{"formula": "H_i near the a-ZrO₂/a-Al₂O₃ interface", "case": "host a-Al₂O₃, depth from interface 1: 1.7 Å, bonded neighbors: 1 O at q = +1, 1 Al at q = -1", "xc": "hybrid DFT (HSE06)", "remark": "one site in one model; a metastable level; the H stays a proton, with its electrons on the stack's own atoms; this method missed its lab check; includes rebonding", "E − E_V of amorphous ZrO₂ for the vertical -1 → 0 transition [eV]": 0.11, "reorganisation energy released in charge state 0 after vertical charge transition from -1 [eV]": 2.92, "1D configuration coordinate offset ΔQ, charge states 0/-1 [amu^½ Å]": 14.4}